First-principles data

Within PBEsol+SOC, Co1 Mo1 Nb2 (#123) (+3.6% uniaxial strain along [001]) is found to have a magnetization M of 0.3 Bohr magnetons per atom.